First-principles data

HSE06 gives hexagonal zinc(II) selenide (-0.75% axial strain in the [1-100] direction) a mean electron mass of 0.13 m_e. When unstrained ZnSe (zincblende, F-43m) is measured, the electron mass is 0.14 m_e (300 K).
HSE06+D3 predicts that C28H12F4N4O2S2 in #2 (under an applied pressure of 2 GPa) (remark: doubtful) has a mean electron mass of 1.57 m_e.
TASK predicts that Zr3GeO8 in I-42m (at 1.5 GPa) has a mean electron mass of 1.34 m_e.
r2SCAN+rVV10 predicts that ScB2N3 in #176 has a mean electron mass of 0.44 m_e.
LDA gives ZnHgMgSe3 in #186 (under an applied pressure of 6 GPa) a mean electron mass of 0.07 m_e.
HSE06+D3 gives hafnium trisulphide in #11 (+3% axial strain in the [100] direction) a mean electron mass of 0.58 m_e.
TASK predicts that C12O12Ru4S4 in I-43m (at 3 GPa) has a mean electron mass of 3.50 m_e.
LDA predicts that C2H8ZnN2O4Te2 in P21/c (at 8 GPa) (remark: doubtful) has a mean electron mass of 0.95 m_e.
PBEsol gives TaNi2LuO6 in #146 (remark: doubtful) a mean electron mass of 3.21 m_e.
rev-vdW-DF2 gives tetrachlorosilane in #217 (under an applied pressure of 0.5 GPa) a mean electron mass of 0.70 m_e.
rVV10 predicts that C10H2I2O2S2 in C2/c has a mean electron mass of 4.30 m_e.
r²SCAN gives PdGeS in #29 (remark: doubtful: the gap is so narrow that the bands may be inverted) a mean electron mass of 0.15 m_e.